amorphous 1:3:2 indium-gallium-zinc oxide, Ga atom (bonded to 4 O; 3.66 Å from the defect) at an O vacancy holding one H (charge -1; as H on metal; the missing O was bonded to 1 In, 1 Ga and 2 Zn; nearest metals Zn at 1.4 Å, Ga at 1.6 Å, Zn at 2.3 Å, In at 2.4 Å and Ga at 3.4 Å) by r²SCAN (remark: such values missed their lab check; a learned potential made the glass; it may ionize in a larger cell; metals trap two of the electrons, and in HSE06 such forms are almost never as stable as charge +1) → quadrupole coupling C_Q of ⁷¹Ga 20.1 MHz, field-gradient asymmetry η 0.56
amorphous In-Ga-Zn oxide (In:Ga:Zn = 1:2:1), Ga atom (bonded to 5 O at 1.92 to 2.08 Å), defect-free, quenched sample 2 by HSE06 on r2SCAN geometries (remark: such values missed their lab check; a learned potential made the glass) → quadrupole coupling C_Q of ⁷¹Ga 13.8 MHz
amorphous InGaZnO4 of low density (5.24 g/cm³), Ga atom (bonded to 4 O at 1.83 to 1.89 Å), defect-free, quenched sample 2 by LAK on r2SCAN geometries (remark: such values missed their lab check; a learned potential made the glass) → quadrupole coupling C_Q of ⁷¹Ga 11.5 MHz
am-Ga₂O₃, Ga atom (bonded to 4 O; 2.25 Å from the defect) at interstitial H (charge -1; as H on metal; nearest metals Ga at 1.5 Å, Ga at 2.3 Å, Ga at 3.0 Å, Ga at 3.4 Å and Ga at 3.5 Å) by r²SCAN (remark: such values missed their lab check; a learned potential made the glass; usually not the lowest form at this charge; includes a lasting rearrangement of the glass) → quadrupole coupling C_Q of ⁷¹Ga 17.1 MHz, field-gradient asymmetry η 0.10
amorphous ternary oxide containing indium and gallium in a mole ratio of 1 to 1, Ga atom (bonded to 4 O; to 5 O without the defect; 2.29 Å from the defect) at an O vacancy (charge +2; the missing O was bonded to 2 In and 1 Ga; nearest metals In at 2.2 Å, In at 2.2 Å, Ga at 2.3 Å, Ga at 3.5 Å and Ga at 3.5 Å) by LAK on r2SCAN geometries (remark: such values missed their lab check; a learned potential made the glass) → quadrupole coupling C_Q of ⁷¹Ga -16.2 MHz
amorphous 1:1:4 indium-gallium-zinc oxide, Ga atom (bonded to 4 O at 1.84 to 1.87 Å), quenched structure 4, no defects by HSE06 on r2SCAN geometries (remark: such values missed their lab check; a learned potential made the glass) → quadrupole coupling C_Q of ⁷¹Ga 8.5 MHz
amorphous ternary oxide containing gallium and zinc in a mole ratio of 5 to 1, Ga atom (bonded to 5 O; 2.75 Å from the defect) at an O vacancy holding one H (charge -1; as H on metal; the missing O was bonded to 3 Ga; nearest metals Ga at 1.5 Å, Ga at 1.7 Å, Ga at 2.1 Å, Ga at 3.2 Å and Ga at 3.4 Å) by r²SCAN (remark: such values missed their lab check; a learned potential made the glass; metals trap two of the electrons, and in HSE06 such forms are almost never as stable as charge +1) → quadrupole coupling C_Q of ⁷¹Ga 19.0 MHz, field-gradient asymmetry η 0.27
amorphous ternary oxide containing gallium and zinc in a mole ratio of 1 to 2, Ga atom (bonded to 4 O at 1.79 to 1.92 Å), quenched structure 2, no defects by r²SCAN (remark: such values missed their lab check; a learned potential made the glass) → quadrupole coupling C_Q of ⁷¹Ga 19.3 MHz, field-gradient asymmetry η 0.59
amorphous ternary oxide containing indium and gallium in a mole ratio of 1 to 2, Ga atom (bonded to 4 O; 3.03 Å from the defect) at an O vacancy (charge +2; the missing O was bonded to 2 In and 1 Ga; nearest metals Ga at 2.1 Å, In at 2.4 Å, In at 2.7 Å, Ga at 3.0 Å and Ga at 3.4 Å) by r²SCAN (remark: such values missed their lab check; a learned potential made the glass) → quadrupole coupling C_Q of ⁷¹Ga 10.5 MHz, field-gradient asymmetry η 0.72
amorphous In-Ga-Zn oxide (In:Ga:Zn = 1:3:6), Ga atom (bonded to 5 O at 1.83 to 2.05 Å), defect-free, quenched sample 4 by LAK on r2SCAN geometries (remark: such values missed their lab check; a learned potential made the glass; the sign means little, as η is near 1) → quadrupole coupling C_Q of ⁷¹Ga -16.5 MHz
amorphous 1:1:2 indium-gallium-zinc oxide, Ga atom (bonded to 4 O; 3.82 Å from the defect) at interstitial H (charge +1; as a hydroxyl; nearest metals Zn at 2.3 Å, In at 2.5 Å, Zn at 2.6 Å, In at 2.7 Å and Zn at 3.2 Å) by HSE06 on r2SCAN geometries (remark: such values missed their lab check; a learned potential made the glass) → quadrupole coupling C_Q of ⁷¹Ga -18.9 MHz
amorphous In-Ga-Zn oxide (In:Ga:Zn = 5:1:3), Ga atom (bonded to 4 O; 2.59 Å from the defect) at interstitial H (charge -1; as a hydroxyl; nearest metals Ga at 2.4 Å, Ga at 2.6 Å, Zn at 2.6 Å, In at 2.7 Å and In at 2.8 Å) by r²SCAN (remark: such values missed their lab check; a learned potential made the glass; it may ionize in a larger cell; metals trap two of the electrons, and in HSE06 such forms are almost never as stable as charge +1; includes a lasting rearrangement of the glass) → quadrupole coupling C_Q of ⁷¹Ga 15.0 MHz, field-gradient asymmetry η 0.67
amorphous 2:1:1 indium-gallium-zinc oxide, Ga atom (bonded to 4 O at 1.82 to 1.88 Å), quenched structure 7, no defects by LAK on r2SCAN geometries (remark: such values missed their lab check; a learned potential made the glass) → quadrupole coupling C_Q of ⁷¹Ga 11.0 MHz
amorphous 2:1:2 indium-gallium-zinc oxide, Ga atom (bonded to 4 O; 2.34 Å from the defect) at interstitial H (charge +1; as a hydroxyl; nearest metals Ga at 2.3 Å, Zn at 2.5 Å, In at 2.5 Å, Ga at 2.6 Å and Zn at 2.9 Å) by HSE06 on r2SCAN geometries (remark: such values missed their lab check; a learned potential made the glass) → quadrupole coupling C_Q of ⁷¹Ga -10.8 MHz
amorphous 3:1:1 indium-gallium-zinc oxide, Ga atom (bonded to 4 O at 1.82 to 1.87 Å), quenched structure 3, no defects by r²SCAN (remark: such values missed their lab check; a learned potential made the glass) → quadrupole coupling C_Q of ⁷¹Ga -11.5 MHz, field-gradient asymmetry η 0.55
amorphous In-Ga-Zn oxide (In:Ga:Zn = 4:2:3), Ga atom (bonded to 4 O; 3.37 Å from the defect) at interstitial H (charge +1; as a hydroxyl; nearest metals Zn at 2.5 Å, In at 2.6 Å, Ga at 2.6 Å, In at 3.3 Å and Ga at 3.4 Å) by r²SCAN (remark: such values missed their lab check; a learned potential made the glass; includes a lasting rearrangement of the glass) → quadrupole coupling C_Q of ⁷¹Ga -21.5 MHz, field-gradient asymmetry η 0.74